DFT results

Formula	Symmetry	Functional	Result
Ca3Ag8Al	R3m	r2SCAN	average Bader volume of Ca 14.8 Å3; average Bader volume of Ag 22.9 Å3; average Bader volume of Al 23.7 Å3
Ag2BiF6	Pmn21	r2SCAN	average Bader volume of Ag 17.5 Å3; average Bader volume of Bi 16.9 Å3; average Bader volume of F 14.1 Å3
K2NpBr2Cl4	I4/mmm	r²SCAN+U	average Bader volume of K 25.2 Å3; average Bader volume of Np 18.3 Å3; average Bader volume of Br 41.1 Å3; average Bader volume of Cl 35.2 Å3
Pd6Au5Al	Cmmm	r2SCAN	average Bader volume of Pd 16.0 Å3; average Bader volume of Au 17.6 Å3; average Bader volume of Al 6.9 Å3
BaCu3Rh4O12	Im-3	r²SCAN+U	average Bader volume of Ba 18.0 Å3; average Bader volume of Cu 9.5 Å3; average Bader volume of Rh 10.8 Å3; average Bader volume of O 10.2 Å3
CuAuAl2Te4	I-4	r²SCAN+rVV10	average Bader volume of Cu 16.9 Å3; average Bader volume of Au 28.6 Å3; average Bader volume of Al 8.7 Å3; average Bader volume of Te 40.8 Å3
C8H12N2O8Zn	P21/c	r²SCAN+rVV10	average Bader volume of N 12.7 Å3; average Bader volume of H 2.9 Å3; average Bader volume of Zn 8.9 Å3; average Bader volume of C 8.7 Å3; average Bader volume of O 17.5 Å3
ScCu2In	P63/mmc	r2SCAN	average Bader volume of Sc 11.8 Å3; average Bader volume of Cu 16.3 Å3; average Bader volume of In 22.1 Å3
ZrMnAs2	P4/nmm	r2SCAN	average Bader volume of Zr 14.3 Å3; average Bader volume of Mn 12.8 Å3; average Bader volume of As 21.3 Å3
VMnRuSi	F-43m	r2SCAN	average Bader volume of V 8.8 Å3; average Bader volume of Mn 11.1 Å3; average Bader volume of Ru 16.2 Å3; average Bader volume of Si 11.7 Å3
Fr4As2O5	Cm	r²SCAN+rVV10	average Bader volume of Fr 38.8 Å3; average Bader volume of As 22.6 Å3; average Bader volume of O 16.9 Å3
K5Np3O12	P-62m	r²SCAN+U	average Bader volume of K 18.8 Å3; average Bader volume of Np 14.8 Å3; average Bader volume of O 16.2 Å3
La2Pd6As	R-3m	r2SCAN	average Bader volume of La 20.4 Å3; average Bader volume of Pd 18.9 Å3; average Bader volume of As 17.6 Å3
C13H17NO	P21	r²SCAN+rVV10	average Bader volume of C 9.1 Å3; average Bader volume of H 6.5 Å3; average Bader volume of O 18.5 Å3; average Bader volume of N 13.4 Å3
Sr2RhNbO6	Fm-3m	r2SCAN	average Bader volume of Sr 16.1 Å3; average Bader volume of Rh 11.0 Å3; average Bader volume of Nb 8.6 Å3; average Bader volume of O 12.3 Å3
CaTiPt2Al	I-4m2	r2SCAN	average Bader volume of Ca 13.6 Å3; average Bader volume of Ti 10.9 Å3; average Bader volume of Pt 32.1 Å3; average Bader volume of Al 7.6 Å3